Calculated properties

compound, space group, system, method, remark, electron affinity χ [eV], measured
orthorhombic MoWO6, "Amm2, orthorhombic", "free-standing 2D crystal, 2-layer", r2SCAN+rVV10, doubtful: the smearing may have much effect on the result, 9.0, -
rhombohedral Al2Ga3As4Sb(11-20) surface, "R3m, rhombohedral", 4.1 Å thin film, GGA-PBEsol, -, 3.8, -
rhombohedral Sb2Te3, "R-3m, rhombohedral", "free-standing 2D crystal, 3-layer", LDA, -, 4.6, -
trigonal ZnHgSSe(11-20) surface, "P3m1, trigonal", 8.1 Å thin film, rSCAN, -, 4.4, -
trigonal Ga2NP(11-20) surface, "P3m1, trigonal", 7.1 Å thin film, GGA-PBE, -, 4.3, -
rhombohedral AlScAs2(11-20) surface, "R-3m, rhombohedral", 7.6 Å thin film, GGA-PBEsol, -, 4.2, -
GeSiCSn, P3m1, "(11-20) surface, 7.4 Å film", WC, -, 4.3, -
chalcopyrite GaCuSe2(110) surface, -, 8.0 Å thin film, GGA-PBEsol, -, 4.2, GaCuSe2 (I-42d): electron affinity = 4 eV
rhombohedral In5P4Sb(11-20) surface, "R3m, rhombohedral", 8.5 Å thin film, vdW-DF-cx, -, 3.8, -
KSn2AsBr2, P-6m2, "(11-20) surface, 6.3 Å film", r²SCAN, -, 4.1, -
rhombohedral ZnSnSe2, "R3m, rhombohedral", "free-standing 2D crystal, 1-layer", PBE+D3(BJ), doubtful, 4.8, -
corundum-type In2O3(10-11) surface, "R-3c, rhombohedral", 9.2 Å thin film, HSE06@PBE, -, 5.8, In2O3 (Ia-3): electron affinity = 4.5 eV
trigonal AlGaInN3(11-20) surface, "P3m1, trigonal", 4.9 Å thin film, GGA-PBEsol, -, 4.4, -
orthorhombic FeOCl, "Pmmn, orthorhombic", "free-standing 2D crystal, 1-layer", LDA+U, doubtful, 6.0, -
monoclinic AlSe, "C2/m, monoclinic", "free-standing 2D crystal, 1-layer", HSE06@PBE, -, 3.2, -
h-MgO(11-20) surface, "P63/mmc, hexagonal", 5.3 Å thin film, HSE06@PBE, -, 2.1, "MgO (rocksalt, Fm-3m): electron affinity = 0.85 eV (300 K)"
HfZr2SnS8, Cm, "sheet, 1 layer", LDA, -, 5.8, -
CrI3, P3112, "sheet, 1 layer", PBE+D3(BJ), -, 4.4, -
CaAl2Si2-type Cd2BaAs2(10-11) surface, -, 3.5 Å thin film, HSE06, -, 2.7, -
LuLaO3, -, "(11-20)-cut slab, ~8 Å thick, indexed on the ordered crystal's axes, outermost La replaced by Y", GGA-PBE, -, 1.8, -
orthorhombic In3PSb2(010) surface, "Imm2, orthorhombic", 13.4 Å thin film, GGA-PBEsol, -, 4.2, -
hexagonal GaS, "P-6m2, hexagonal", "free-standing 2D crystal, 3-layer", LDA, -, 4.0, -
MgI2, -, free-standing 2D crystal, LDA, -, 2.8, -
PtSnSe3S, -, free-standing 2D crystal, GGA-PBEsol, -, 4.7, -